tetragonal Sc₃Al₂N₅ (space group I4/mmm) by B3PW91 => computed band gap 1.74 eV
cubic V₆AlZn (space group Pm3̄) by OFR2 => computed band gap 0.00 eV
Sn3Se4Te2 (space group P-3m1) by DFT (LDA) => computed band gap 0.00 eV
tetragonal ZrTi₃N₄ (space group I4/mmm) by HSEsol => computed band gap 0.00 eV